Simulation summary

compound, symmetry, system, method, result, observed
Bi3 Cu1 Zr5(11-20) surface, "P6₃/mcm, No. 193", -, DFT (r2SCAN), work function 3.93 eV, -
Te2 Ti3, "I4/mmm, No. 139", -, "PBEsol+DMFT at 600 K with a fixed double counting, paramagnetic", "paramagnetic DMFT band gap 0.0 eV; correlation-induced mass enhancement calculated with DMFT 1.28; DMFT electronic specific heat coefficient per formula unit 13.1 mJ/(mol K²); largest equal-time local moment along one axis in DMFT 1.69 Bohr magnetons; DMFT long-time local moment along one axis in the paramagnetic state, maximum over sites 0.28 Bohr magnetons", -
cubic antiperovskite Mg₃PN, -, -, r2SCAN+rVV10, formation energy per atom -0.91 eV per atom, -
As1 La1 Se3, "Pna2₁, No. 33", -, DFT (r2SCAN), net spin moment 0.00 μB per atom, -
olivine-type Ca₂SnS₄, -, -, r2SCAN+rVV10, ρ 2.94 g/cc; energy relative to competing phases 22 meV atom⁻¹; atomisation energy per atom 4.49 eV per atom, "density = 2.9256 g/cm³ (orthorhombic, calculated from X-ray cell)"
Gd1 Hg3(21-30) surface, "P6₃/mmc, No. 194", -, DFT-PBEsol, work function 4.08 eV, -
Fe5 Si1(01-12) surface, "P-3m1, No. 164", -, DFT (r2SCAN), E_surf 2.28 J m-2, -
Ga1 Nb1 Zr1, "P6₃/mmc, No. 194", "double counting: fixed, bands: pbesol, kelvin: 600", "PBEsol+DMFT at 600 K with a fixed double counting, paramagnetic", "paramagnetic DMFT band gap 0.0 eV; correlation-induced mass enhancement calculated with DMFT 1.08; DMFT electronic specific heat coefficient per formula unit 3.5 mJ/(mol K²); DMFT long-time local moment along one axis in the paramagnetic state, maximum over sites 0.10 Bohr magnetons; largest equal-time local moment along one axis in DMFT 1.70 Bohr magnetons", -
MgCdSe2, P-4m2, -, GW (G₀W₀@HSE06), computed band gap 3.27 eV, -
Ti15VO24, P1, -, hybrid DFT (HSE06), ρ 4.50 g/cc; energy relative to competing phases 23 meV atom⁻¹, -
ZnIn₂O₄ (zinc indate), "Imma, No. 74", -, DFT (r2SCAN), ρ 6.74 g/cc; atomisation energy per atom 4.24 eV per atom, -
Pb1 Pd1 Zr1, "P6₃/mmc, No. 194", -, r2SCANh, computed band gap 0.00 eV, -